Q: What does r2SCAN+rVV10 give for the band of the Si-O stretch of OH bonded to Si (one mode per cell) at the reacting site after the step O-H* + InMe3 → O-InMe2* + CH4 on α-cristobalite SiO2(101) with 4.9 single silanols per nm² (1.6 nm² cell) (remark: the product may have lower forms)?
A: The average length of the stretching bonds is 1.628 Å and the bond-parallel Cartesian force constant k∥ between the two bonded atoms is 26.3 eV/Å².